DFT results

GeHf4Ni in No. 97
functional: MS-PBEl
remark: doubtful: it includes the strain energy of another functional's geometry
enthalpy of mixing ΔH_mix from the I4/mcm end members Hf2Ge and Hf2Ni: 52.80 meV/atom